Simulation summary

[DFT (r2SCAN)] ScTiCo₂ [P4/mmm]: imaginary part of the interband dielectric function at 3 eV = 20, imaginary part of the interband dielectric function at 5 eV = 10
[DFT (r2SCAN)] La₂In₃ [P4/mbm]: imaginary part of the interband dielectric function at 0.5 eV = 30, imaginary part of the interband dielectric function at 0.75 eV = 40, imaginary part of the interband dielectric function at 1 eV = 40, imaginary part of the interband dielectric function at 1.25 eV = 34, imaginary part of the interband dielectric function at 1.5 eV = 28, imaginary part of the interband dielectric function at 2 eV = 23